Computed values

Within B3LYP-D4/C-PCM, the third transition state in the aqueous cleavage of the Ge-Si bond of Ge(SiH3)(OH)2-SiH3 (a cluster model of SiGe) by water (helped by ethylenediamine) (3 further explicit waters, etchant at 1 mol/L, associative path; at this point: H transfer) is found to have a d(Ge–Si) for the bond to the leaving group of 4.105 angstrom and a magnitude of the imaginary frequency ν‡ of 1106 cm-1.
Within B3LYP-D4/C-PCM, the second transition state in the aqueous oxidation of the Ge-Si bond of Ge(SiH3)(OH)2-SiH3 (a cluster model of SiGe) by H2O2 (1 further explicit water, etchant at 1 mol/L, multistep oxidation; at this point: Ge-Si breaks) is found to have a d(Ge–Si) for the bond to the leaving group of 2.608 angstrom and a magnitude of the imaginary frequency ν‡ of 138 cm-1.
the second transition state in the aqueous oxidation of the Ge-Si bond of GeH2(SiH3)-SiH3 (a cluster model of SiGe) by H2O2 with NH3 (3 further explicit waters, etchant at 1 mol/L, its parts already together, multistep oxidation; at this point: Ge-Si breaks) was studied in B3LYP-D4/C-PCM, where its d(Ge–Si) for the bond to the leaving group equals 2.953 angstrom and its magnitude of the imaginary frequency ν‡ equals 66 cm-1.
the second intermediate (Int2) for OH⁻ attack on Ge(GeH3)(SiH3)(OH)-SiH3 (a cluster representing SiGe) leading to Ge–Si bond rupture in water (3 further explicit waters, etchant at 1 mol/L, associative path; at this point: with the bond broken and a new group on the center) was studied in B3LYP-D4/C-PCM, where its d(Ge–Si) for the bond to the leaving group equals 4.161 angstrom.
Within B3LYP-D4/C-PCM, the second transition state in the aqueous cleavage of the Ge-Si bond of Ge(OH)2F-SiH3 (a cluster model of SiGe) by OH⁻ (3 further explicit waters, etchant at 1 mol/L, associative path; at this point: Ge-Si breaks and H transfer) is found to have a d(Ge–Si) for the bond to the leaving group of 3.495 angstrom and a magnitude of the imaginary frequency ν‡ of 70 cm-1.
Within B3LYP-D4/C-PCM, the intermediate in the aqueous oxidation of the Ge-Si bond of GeH(GeH3)(SiH3)-SiH3 (a cluster model of SiGe) by H2O2 (3 further explicit waters, etchant at 1 mol/L, multistep oxidation; at this point: with the bond broken and nothing in its place) is found to have a d(Ge–Si) for the bond to the leaving group of 4.608 angstrom.
the transition state in the aqueous oxidation of the Ge-Si bond of GeH(GeH3)2-SiH3 (a cluster model of SiGe) by peracetic acid (3 further explicit waters, etchant at 1 mol/L, one-step oxidation; at this point: Ge-O forms, Si-O forms, Ge-Si breaks, O-O breaks and 4 H transfers) was studied in B3LYP-D4/C-PCM, where its d(Ge–Si) for the bond to the leaving group equals 2.492 angstrom, its magnitude of the imaginary frequency ν‡ equals 465 cm-1, its germanium–oxygen separation along the forming bond equals 2.680 angstrom and its angle θ between the incipient bond and the bond to the leaving group (LG) equals 41 degrees.
Within B3LYP-D4/C-PCM, TS3 for Ge–Si bond cleavage in GeH2(OH)-SiH3 (SiGe cluster model) by aqueous OH⁻ (3 further explicit waters, etchant at 1 mol/L, associative path; at this point: H transfer) is found to have a d(Ge–Si) for the bond to the leaving group of 4.108 angstrom and a magnitude of the imaginary frequency ν‡ of 1280 cm-1.
aqueous Ge(OSiH3)(SiH3)2-SiH3 (before any attack on the bond shown by the dash) was studied in B3LYP-D4/C-PCM, where its d(Ge–Si) for the bond to the leaving group equals 2.404 angstrom.
Within B3LYP-D4/C-PCM, TS2 (Ge–Si bond cleavage, SiGe model cluster Ge(SiH3)2(OH)-SiH3, aqueous F⁻ etchant) (3 further explicit waters, etchant at 1 mol/L, associative path; at this point: Ge-Si breaks) is found to have a d(Ge–Si) for the bond to the leaving group of 3.247 angstrom and a magnitude of the imaginary frequency ν‡ of 47 cm-1.
Within B3LYP-D4/C-PCM, the first intermediate in Ge–Si bond rupture by aqueous OH⁻ attack on a GeH(SiH3)(OH)–SiH3 cluster representing SiGe (3 further explicit waters, etchant at 1 mol/L, associative path; at this point: adduct) is found to have a d(Ge–Si) for the bond to the leaving group of 2.390 angstrom.
Within B3LYP-D4/C-PCM, the first transition state in the aqueous oxidation of the Ge-Si bond of Ge(SiH3)(OH)2-SiH3 (a cluster model of SiGe) by H2O2 (4 further explicit waters, etchant at 1 mol/L, multistep oxidation; at this point: Si-O forms and 2 H transfers) is found to have a d(Ge–Si) for the bond to the leaving group of 2.430 angstrom and a magnitude of the imaginary frequency ν‡ of 710 cm-1.